DFT results

orthorhombic NiSi (Pnma, #62), random distribution of Ga on the Si sublattice, c = 3.1/100 per lattice site, or 6% relative to Si sites only
functional: PBEsol
atomic RMSD from ideal lattice sites: 0.04 Å
max. principal strain vs. ideal crystal of equal volume, any cell, ±2 % points: 0.9 %

YAl (Cmcm), randomly placed Al vacancies, 6.2 per 100 lattice sites, or 12% of the Al sites
functional: PBEsol
remark: even the perfect host changes shape in PBEsol, so it may not keep this structure; many defects may have changed form on relaxing; a cell changed shape, which a film might not allow; not fully relaxed
atomic RMSD from ideal lattice sites: 0.27 Å
max. principal strain vs. ideal crystal of equal volume, any cell, ±2 % points: 8.5 %

Nb3Al (Pm-3n), randomly placed Al vacancies, 6.2 per 100 lattice sites, or 25% of the Al sites
functional: PBEsol
remark: the lattice partly rebuilt itself on relaxing; not fully relaxed
atomic RMSD from ideal lattice sites: 0.42 Å
max. principal strain vs. ideal crystal of equal volume, any cell, ±2 % points: 2.5 %

tetragonal Zr2Si (I4/mcm, #140), random distribution of zirconium vacancies, starting from ferromagnetic order, with defects on 9% of zirconium positions, or 6.2 out of 100 sites in the crystal
functional: PBEsol
remark: from only one cell; not fully relaxed; relaxed without spin
atomic RMSD from ideal lattice sites: 0.17 Å
max. principal strain vs. ideal crystal of equal volume, any cell, ±2 % points: 0.9 %

tetragonal CuAl2 (I4/mcm, #140), random distribution of S on the Al sublattice, c = 11.9/100 per lattice site, or 18% relative to Al sites only
functional: PBEsol
remark: the lattice partly rebuilt itself on relaxing
atomic RMSD from ideal lattice sites: 0.44 Å
max. principal strain vs. ideal crystal of equal volume, any cell, ±2 % points: 1.9 %

Al (Fm-3m), randomly placed Ta atoms on Al sites, 12.0 per 100 lattice sites
functional: PBEsol
atomic RMSD from ideal lattice sites: 0.08 Å
max. principal strain vs. ideal crystal of equal volume, any cell, ±2 % points: 0.8 %